Calculated properties

| Crystal | System | Method | Remark | Result |
|---|---|---|---|---|
| hydroxylated (101) surface of α-cristobalite SiO$_2$, 4.9 OH nm⁻², all single silanols | reaction O-Mo(NtBu)2(NMe2)* → O-MoH(NtBu)2* + MeN=CH2 (β-hydride elimination; following O-H* + Mo(NtBu)2(NMe2)2 → O-Mo(NtBu)2(NMe2)* + HNMe2; the grafted Mo is bonded to one O of the surface), 1.63 nm² cell | transition-state theory on r2SCAN+rVV10 | not checked against measurements; the products lie above the transition state | decadic logarithm of the kinetic constant for passing over the barrier, k in s⁻¹, at 100 °C -15.8; decadic logarithm of the kinetic constant for passing over the barrier, k in s⁻¹, at 200 °C -9.8; decadic logarithm of the kinetic constant for passing over the barrier, k in s⁻¹, at 300 °C -5.9; decadic logarithm of the kinetic constant for passing over the barrier, k in s⁻¹, at 400 °C -3.1 |
| amorphous InGaZnO4 of low density (4.75 g/cm³) | O atom (bonded to 2 In and 1 Zn; to 3 In without the defect; 2.48 Å from the defect) at interstitial H (charge -1; as a hydroxyl; nearest metals Ga at 2.4 Å, In at 2.5 Å, Zn at 2.7 Å, In at 2.9 Å and In at 3.0 Å) | LAK on r2SCAN geometries | such values missed their lab check; a learned potential made the glass; metals trap two of the electrons, and in HSE06 such forms are almost never as stable as charge +1 | nuclear quadrupole coupling constant C_Q of ¹⁷O 4.59 MHz |